First-principles data

Crystal; Functional; Remark; Result
NiSi(001) (Pnma)/SrTiO₃(100) (Pm3̄m) interface; r2SCAN+rVV10; this method failed a lab check: work of separation; interface separation energy 1.66 J/m2
Mo₂N(001) (I4₁/amd)/NiSi(111) (Pnma) interface; r2SCAN+rVV10; -; "interface separation energy 3.38 J/m2; closest atomic contact across the interface 1.85 Å; contact potential difference V_CPD -0.93 eV"
Cu(111) on La-ended La2SiO5(010) (X1 oxyorthosilicate structure); r2SCAN+rVV10; this method failed a lab check: a work of adhesion's change between two substrates; "work of interfacial separation per unit area 0.86 J/m2; work of adhesion (lesser of the work of separation and twice the metal surface energy) 0.86 J/m2; wetting angle θ 122 °"
In(101) on Al-ended Nb2AlC(0001) (211 MAX structure); r2SCAN+rVV10; -; "work of interfacial separation per unit area 1.80 J/m2; work of adhesion (lesser of the work of separation and twice the metal surface energy) 1.03 J/m2; wetting angle θ 0 °; equilibrium interface separation deq 2.56 Å"